Simulation summary

IrCu (space group R-3m, No. 166); LDA (VWN); electronic DOS in a window of about ±0.2 eV centered on the Fermi energy 1.174 states/eV per atom; mean carrier speed at the Fermi energy 3.705 10⁵ m/s
Al4P2S3 (space group P-6m2, No. 187); DFT (PBE); V/N 19.1 Å3/atom
MoP (space group P-6m2); revPBE; electronic DOS in a window of about ±0.2 eV centered on the Fermi energy 0.371 states/eV per atom; mean carrier speed at the Fermi energy 6.455 10⁵ m/s
CdI2-type MgI2 (space group P-3m1, No. 164), freestanding sheet, number of layers: 2; DFT-LDA (remark: doubtful: differences from other cells or methods may come from unequal k-meshes, smearings or other settings); effective mass of electrons 0.56 mₑ
Sn3PbSe4 (space group Pm-3m, No. 221); DFT (PBEsol); E_form -0.45 eV per atom
LiGaGe-type LiZnSb, (10-10) facet, d_slab = 15.5 Å; HSE06@PBE; electron affinity 3.71 eV
MnFePtNi (space group P4mm, No. 99); DFT-LDA; cell length a 2.609 Å; unit cell dimension c 6.968 Å
TaB, (110) thin film, ~11 Å thick; DFT (PBE); E_vac − EF 4.27 eV
Ni2AgSn (space group R-3m, No. 166), Cu substituting for Ag, 25% Cu doping, +1.6% biaxial strain in the (111) plane; DFT (PBE); cell length a 4.449 Å; unit cell dimension c 10.49 Å; mean dopant-site bond length (CN = 8) 2.581 Å; volume change per atom -1.117 %
Zn2InAl3O8 (space group P1, No. 1); DFT (PBE); cell length a 3.180 Å; lattice parameter b 5.546 Å; unit cell dimension c 8.778 Å
NiSi (space group Pmmn, No. 59), (010) facet, d_slab = 6.5 Å; AM05; E_vac − EF 4.61 eV [measured: NiSi (Pnma): work function 4.7 eV]
rock salt LaTe (space group Fm-3m, No. 225); WC; electronic DOS in a window of about ±0.2 eV centered on the Fermi energy 0.737 states/eV per atom; mean carrier speed at the Fermi energy 6.076 10⁵ m/s
AgGaNBr (space group R3m, No. 160), (11-20) facet, d_slab = 6.7 Å; DFT (PBEsol); E_vac − E_VBM 5.77 eV
TaFeP (space group Pnma, No. 62); DFT (PBEsol); electronic DOS in a window of about ±0.4 eV centered on the Fermi energy 0.436 states/eV per atom
PdAu (space group R-3m), (11-20) surface, 8.5 Å film; DFT (r2SCAN); E_vac − EF 5.04 eV
rock-salt CaS (space group Fm-3m), P substituting for S, 12.5% P; DFT (PBEsol); total spin magnetic moment of the cell 0.906 Bohr magnetons; largest single-site spin moment (m_max) 0.414 Bohr magnetons
CaCN2 (space group R-3m, No. 166), (11-20) facet, d_slab = 3.7 Å; PBE0@PBE; calculated smallest direct gap 5.301 eV
Mn4N (space group Pm-3m, No. 221); DFT (r2SCAN); electronic DOS in a window of about ±0.4 eV centered on the Fermi energy 0.760 states/eV per atom; near-EF spin polarization -51.96 %; largest single-site spin moment (m_max) 3.931 Bohr magnetons [measured: ordered moment 4 μB (for Mn, corner site)]
GaTeCl (space group Pnnm, No. 58), freestanding sheet, number of layers: 2; PBE+D3; effective mass of electrons 0.31 mₑ
InGaAl2P3As (space group Cm, No. 8); PW91; V/N 23.2 Å3/atom
Pb2Cd2SeS3 (space group I4/mmm, No. 139); MACE-MPA-0 (machine-learned potential); B0 51 GPa
SnSiTe (space group P4/nmm, No. 129), Br substituting for Te, 1 out of 8; r2SCAN+rVV10; electronic DOS in a window of about ±0.4 eV centered on the Fermi energy 0.356 states/eV per atom
GeSn2N4 (space group P21/m, No. 11), (010) facet, d_slab = 8.3 Å; DFT (r2SCAN); E_vac − E_VBM 5.87 eV
Cs3BrI2 (space group Cmmm), (100) surface, 12.6 Å film; MACE-MPA-0+D3(BJ) (machine-learned potential); specific surface energy 0.23 J m-2